Q: What does r²SCAN give for Cu2ZnAlSe4 in I-42m?
A: The bulk elastic modulus is 70 GPa.